We ran r2SCAN+rVV10 on a surface Y atom (bonded to 6 O, and to Cl of the adsorbate; 1.2 Å below the adsorbate-free surface's top heavy atom) beside the adsorbed product of the step O-H* + HfCl4 → O-HfCl3* + HCl on hydroxylated cubic bixbyite Y$_2$O$_3$(111) (3.1 bridging OH/nm²) (coverage 0.52 per nm²) (remark: the product may have lower forms) and found that its smallest bonded Y–O distance is 2.24 angstrom, its longest Y–O bond is 2.47 angstrom and its Y(surface)-Cl(adsorbate) bond distance is 3.09 angstrom.